First-principles data

We ran harmonic transition-state theory on RPBE//rev-vdW-DF2 on CH3N(a) → CH3(a) + N(a) on the Mo(110) facet and found that its log10 of the forward rate constant in s⁻¹ (200 °C) is -2.9, its log10 of the forward rate constant in s⁻¹ (300 °C) is 0.0, its log10 of the forward rate constant in s⁻¹ (400 °C) is 2.0 and its log10 of the backward rate constant in s⁻¹ (300 °C, per site at unit coverages) is -3.7.

We ran harmonic transition-state theory on rev-vdW-DF2 on AlFI2(a) → AlI2(a) + F(a) on NiAl(110)-Al/Ni (remark: this method missed its lab check on barriers; a bond is so stretched that an adsorbate may be little more than its pieces) and found that its log10 of the forward rate constant in s⁻¹ (200 °C) is 4.3, its log10 of the forward rate constant in s⁻¹ (300 °C) is 5.9 and its log10 of the forward rate constant in s⁻¹ (400 °C) is 7.0.

We ran harmonic transition-state theory on rev-vdW-DF2 on CCHOH(a) → CCHO(a) + H(a) on the Ir(111) facet (remark: this method missed its lab check on barriers) and found that its log10 of the forward rate constant in s⁻¹ (200 °C) is 8.8, its log10 of the forward rate constant in s⁻¹ (300 °C) is 9.6, its log10 of the forward rate constant in s⁻¹ (400 °C) is 10.1 and its log10 of the backward rate constant in s⁻¹ (300 °C, per site at unit coverages) is 9.8.

When the surface reaction cyclo[C(C(C)(CH))CHCHC(CH2)CHCH](a) → cyclo[C(C(C)2)CHCHC(CH2)CHCH](a) + H(a) on the Ru(0001) facet is calculated with harmonic transition-state theory on r2SCAN+rVV10//rev-vdW-DF2 (remark: the same calculation in rev-vdW-DF2 missed its lab check on barriers), the log10 of the forward rate constant in s⁻¹ (200 °C) is 9.3, the log10 of the forward rate constant in s⁻¹ (300 °C) is 10.0, the log10 of the forward rate constant in s⁻¹ (400 °C) is 10.5 and the log10 of the backward rate constant in s⁻¹ (300 °C, per site at unit coverages) is 7.8.

When the splitting of surface-bound Mo(NH2)Cl3 into surface-bound Mo(NH)Cl3 and one hydrogen adatom on the (001) face of beta-Mo2N terminated by molybdenum and nitrogen is calculated with harmonic transition-state theory on optB88-vdW//rev-vdW-DF2 (remark: the same calculation in rev-vdW-DF2 missed its lab check on barriers), the log10 of the forward rate constant in s⁻¹ (200 °C) is 1.3, the log10 of the forward rate constant in s⁻¹ (300 °C) is 3.4 and the log10 of the forward rate constant in s⁻¹ (400 °C) is 4.9.

When CH3N(CH3)CH2C(CH3)(O)O(a) → CH3N(CH2)CH2C(CH3)(O)O(a) + H(a) on the Cu(111) facet is calculated with harmonic transition-state theory on rev-vdW-DF2 (remark: this method missed its lab check on barriers), the log10 of the forward rate constant in s⁻¹ (200 °C) is 5.7, the log10 of the forward rate constant in s⁻¹ (300 °C) is 7.1, the log10 of the forward rate constant in s⁻¹ (400 °C) is 8.1 and the log10 of the backward rate constant in s⁻¹ (300 °C, per site at unit coverages) is 10.9.

We ran harmonic transition-state theory on r2SCAN+rVV10//rev-vdW-DF2 on the elementary step CH3CH* → CH3C* + H* on the Ni-terminated (100) surface of δ-Ni2Si (axes b < a < c) (remark: the same calculation in rev-vdW-DF2 missed its lab check on barriers) and found that its log10 of the forward rate constant in s⁻¹ (200 °C) is 6.7, its log10 of the forward rate constant in s⁻¹ (300 °C) is 7.8, its log10 of the forward rate constant in s⁻¹ (400 °C) is 8.6 and its log10 of the backward rate constant in s⁻¹ (300 °C, per site at unit coverages) is 7.1.

When CH2NH2* → CH2NH* + H* on the Si-terminated (10-11) surface of hexagonal MoSi2 is calculated with harmonic transition-state theory on RPBE//rev-vdW-DF2 (remark: the surface itself rearranges), the log10 of the forward rate constant in s⁻¹ (200 °C) is 4.6, the log10 of the forward rate constant in s⁻¹ (300 °C) is 6.1 and the log10 of the forward rate constant in s⁻¹ (400 °C) is 7.1.

When CHNH2(ads) → NH2(ads) + CH(ads) on Mo3Si(110) with Si termination is calculated with harmonic transition-state theory on RPBE//rev-vdW-DF2, the log10 of the forward rate constant in s⁻¹ (200 °C) is 4.8, the log10 of the forward rate constant in s⁻¹ (300 °C) is 6.4, the log10 of the forward rate constant in s⁻¹ (400 °C) is 7.5 and the log10 of the backward rate constant in s⁻¹ (300 °C, per site at unit coverages) is 1.9.

We ran harmonic transition-state theory on RPBE//rev-vdW-DF2 on the reaction Rh(CH3)Cl2* + H* → RhCl2* + CH4* on the Rh(111) surface and found that its log10 of the forward rate constant in s⁻¹ (200 °C, per site at unit coverages) is 8.5, its log10 of the forward rate constant in s⁻¹ (300 °C, per site at unit coverages) is 9.2, its log10 of the forward rate constant in s⁻¹ (400 °C, per site at unit coverages) is 9.8 and its log10 of the backward rate constant in s⁻¹ (300 °C, per site at unit coverages) is 3.8.

We ran harmonic transition-state theory on optB88-vdW//rev-vdW-DF2 on the reaction Al(dmap)* → Al* + dmap* on Al-terminated θ-CuAl2(001) (dmap: 1-dimethylamino-2-propoxide) (remark: the same calculation in rev-vdW-DF2 missed its lab check on barriers; DFT didn't follow the whole path) and found that its log10 of the forward rate constant in s⁻¹ (200 °C) is 1.4, its log10 of the forward rate constant in s⁻¹ (300 °C) is 3.3, its log10 of the forward rate constant in s⁻¹ (400 °C) is 4.7 and its log10 of the backward rate constant in s⁻¹ (300 °C, per site at unit coverages) is 1.5.

When the reaction Ti(cyclo[CCHCHCHCH])* → Ti* + cyclo[CCHCHCHCH]* on Si-terminated C54-TiSi2(111) is calculated with harmonic transition-state theory on RPBE//rev-vdW-DF2, the log10 of the forward rate constant in s⁻¹ (200 °C) is -6.9, the log10 of the forward rate constant in s⁻¹ (300 °C) is -3.3 and the log10 of the forward rate constant in s⁻¹ (400 °C) is -0.7.

When the reaction Al(EtCp)Cl2* → AlCl2* + (EtCp)* on Al/Ir-terminated IrAl(110) is calculated with harmonic transition-state theory on rev-vdW-DF2 (remark: this method missed its lab check on barriers), the log10 of the forward rate constant in s⁻¹ (200 °C) is 7.2, the log10 of the forward rate constant in s⁻¹ (300 °C) is 8.4, the log10 of the forward rate constant in s⁻¹ (400 °C) is 9.3, the log10 of the backward rate constant in s⁻¹ (300 °C, per site at unit coverages) is 7.1 and the log10 of the reaction probability per collision from the gas (300 °C) is 0.0.

When SiCl3CH3(a) → SiCl2CH3(a) + Cl(a) on the W(110) facet is calculated with harmonic transition-state theory on r2SCAN+rVV10//rev-vdW-DF2 (remark: the same calculation in rev-vdW-DF2 missed its lab check on barriers), the log10 of the forward rate constant in s⁻¹ (200 °C) is 10.6, the log10 of the forward rate constant in s⁻¹ (300 °C) is 10.9, the log10 of the forward rate constant in s⁻¹ (400 °C) is 11.1, the log10 of the backward rate constant in s⁻¹ (300 °C, per site at unit coverages) is -11.5 and the log10 of the reaction probability per collision from the gas (300 °C) is 0.0.

We ran harmonic transition-state theory on optB88-vdW//rev-vdW-DF2 on CH2C(CH2)N(ads) → CH2CN(ads) + CH2(ads) on CoSi2(111) with Si termination (remark: the same calculation in rev-vdW-DF2 missed its lab check on barriers) and found that its log10 of the forward rate constant in s⁻¹ (200 °C) is -4.9, its log10 of the forward rate constant in s⁻¹ (300 °C) is -1.6, its log10 of the forward rate constant in s⁻¹ (400 °C) is 0.7 and its log10 of the backward rate constant in s⁻¹ (300 °C, per site at unit coverages) is 4.9.

When the reaction SiCl2N(CH3)2* → SiClN(CH3)2* + Cl* on Ni/Si-terminated NiSi(111) is calculated with harmonic transition-state theory on r2SCAN+rVV10//rev-vdW-DF2 (remark: the same calculation in rev-vdW-DF2 missed its lab check on barriers), the log10 of the forward rate constant in s⁻¹ (200 °C) is 3.3, the log10 of the forward rate constant in s⁻¹ (300 °C) is 4.9 and the log10 of the forward rate constant in s⁻¹ (400 °C) is 6.0.

When the reaction Co(tmeda)* → Co* + tmeda* on Al/Co-terminated CoAl(110) (tmeda: tetramethylethylenediamine) is calculated with harmonic transition-state theory on optB88-vdW//rev-vdW-DF2 (remark: the same calculation in rev-vdW-DF2 missed its lab check on barriers; the program warned about an electronic state; no saddle was found on the path), the log10 of the forward rate constant in s⁻¹ (200 °C) is -1.7, the log10 of the forward rate constant in s⁻¹ (300 °C) is 1.1, the log10 of the forward rate constant in s⁻¹ (400 °C) is 3.0 and the log10 of the backward rate constant in s⁻¹ (300 °C, per site at unit coverages) is 8.5.

When N2H4(a) → NH2NH(a) + H(a) on TiN(100)-N/Ti is calculated with harmonic transition-state theory on optB88-vdW//rev-vdW-DF2 (remark: the same calculation in rev-vdW-DF2 missed its lab check on barriers), the log10 of the forward rate constant in s⁻¹ (200 °C) is 6.1, the log10 of the forward rate constant in s⁻¹ (300 °C) is 7.2, the log10 of the forward rate constant in s⁻¹ (400 °C) is 8.0, the log10 of the backward rate constant in s⁻¹ (300 °C, per site at unit coverages) is 7.5 and the log10 of the reaction probability per collision from the gas (300 °C) is -0.6.

We ran harmonic transition-state theory on r2SCAN+rVV10//rev-vdW-DF2 on RhF3* dissociation to RhF2* + F* on Si-terminated RhSi(011), a MnP-type structure indexed with b < a < c (remark: the same calculation in rev-vdW-DF2 missed its lab check on barriers; a reactant or product has no intact minimum; further bonds break past the saddle) and found that its log10 of the forward rate constant in s⁻¹ (200 °C) is 12.1, its log10 of the forward rate constant in s⁻¹ (300 °C) is 12.2 and its log10 of the forward rate constant in s⁻¹ (400 °C) is 12.4.

When the surface reaction Al(CH3CH(CH2)CH3)2(acac)(ads) → Al(CH3CH(CH2)CH3)2(ads) + acac(ads) on Al/Rh-terminated RhAl(110) (acac: acetylacetonate) is calculated with harmonic transition-state theory on rev-vdW-DF2 (remark: this method missed its lab check on barriers; the barrier may be too low, as DFT didn't follow the whole path; DFT didn't follow the whole path), the log10 of the forward rate constant in s⁻¹ (200 °C) is 4.1, the log10 of the forward rate constant in s⁻¹ (300 °C) is 6.3, the log10 of the forward rate constant in s⁻¹ (400 °C) is 7.8, the log10 of the backward rate constant in s⁻¹ (300 °C, per site at unit coverages) is 7.6 and the log10 of the reaction probability per collision from the gas (300 °C) is -0.1.

When SiF2I(ads) → SiFI(ads) + F(ads) on Si-terminated tetragonal WSi2(112) is calculated with harmonic transition-state theory on r2SCAN+rVV10//rev-vdW-DF2 (remark: the same calculation in rev-vdW-DF2 missed its lab check on barriers), the log10 of the forward rate constant in s⁻¹ (200 °C) is 8.1, the log10 of the forward rate constant in s⁻¹ (300 °C) is 8.8, the log10 of the forward rate constant in s⁻¹ (400 °C) is 9.3 and the log10 of the backward rate constant in s⁻¹ (300 °C, per site at unit coverages) is 5.8.